{"compound": "RaZr(AsO4)2", "space_group": "C2/m", "method": "HSE06", "computed least direct gap [eV]": 5.86, "computed band gap with spin-orbit coupling [eV]": 5.84, "computed least direct gap with spin-orbit coupling [eV]": 5.86}
{"compound": "monoclinic LaCuMgS3", "space_group": "P21/m, monoclinic", "method": "r²SCAN", "bulk over shear modulus": 1.84, "longitudinal sound speed [km/s]": 5.18, "transverse sound speed [km/s]": 2.91, "mean sound speed [km/s]": 3.24, "Debye temperature [K]": 353, "minimum lattice thermal conductivity [W/(m K)]": 0.82}